DFT results

1. Zn$_{2}$CoSc$_{3}$(1 1 0) slab (P4/mmm, No. 123), slab thickness = 9.0 Å: DFT-PBEsol mean distance to the nearest neighbour 2.656 Å, distance between the film's outermost nuclei 6.929 Å, shortest distance between two atoms 2.458 Å
2. CuPd$_{2}$Sc(1 0 0) slab (I4/mmm, No. 139), slab thickness = 10.1 Å: HSEsol work function 3.84 eV
3. Al$_{3}$Ir$_{2}$La (P6/mmm, No. 191), neutral native aluminum interstitial ($\mathrm{Al_{i}}$), 36-atom supercell, elemental reference states: PET-OMat-S (machine-learned potential) formation energy 1.95 eV
4. Ga$_{2}$Mg$_{4}$N (I4$_{1}$/amd, No. 141): rev-vdW-DF2 density of states within about 0.4 eV of the Fermi level 0.162 states/eV per atom